HISS gives near-interfacial V_O defect containing 2 added F atoms, a-Al$_{2}$O$_{3}$ on a-InGaZnO$_{4}$ (depth in a-InGaZnO$_{4}$ = 0.2 Å, relative to interface 1) (remark: one site in one model; the same calculation in HSE06 missed its lab check) a (+2/0) charge transition level above the VBM of amorphous InGaZnO$_{4}$ of 1.90 eV.

r²SCAN predicts that near-interfacial V_O in an amorphous SiO$_{2}$/InGaZnO$_{4}$ bilayer, both layers amorphous (0.8 Å deep in the a-InGaZnO$_{4}$ layer measured from interface 1, bonded to 1 Ga, 1 In and 1 Si) (remark: one site in one model; one charge is only metastable; a lower structure may be missing; the same calculation in HSE06 missed its lab check) has a (+2/+1) charge transition level above the VBM of amorphous InGaZnO$_{4}$ of 2.67 eV.